DFT results

1. ordered In2Si0.25Ge0.75O (space group C2): optB88-vdW (remark: doubtful: it includes the strain energy of another functional's geometry) mixing energy relative to In2GeO and In2SiO in the I-42d structure 0.631 meV atom⁻¹